Simulation summary

Compound; Symmetry; Method; Result
CuNiBa; P2₁/m; r2SCAN+rVV10; worst-axis resistivity scaling figure of merit ρ0 × λ 78.6 ×10⁻¹⁶ Ω m²
NaH6TeO6F; R3; r2SCAN+rVV10; "effective valence band density of states (300 K) 3.2e+21 per cm³; energy separation between the two highest valence bands 0.02 eV"
MgSbS₂Cl; C2/m; r2SCAN+rVV10; K0 40 GPa
KSn2(PO4)3; R-3c; r2SCAN shifted to the HSE06 gap; "threshold energy for direct absorption of 1 per micrometer 6.54 eV; computed absorption onset energy minus bandgap 1.20 eV; threshold energy for direct absorption of 10 per micrometer 6.98 eV; optical absorption coefficient for vertical transitions at a wavelength of 589 nm 0.00 per μm; theoretical maximum power conversion efficiency of a 0.5 μm thick solar cell from direct absorption 0.0 %"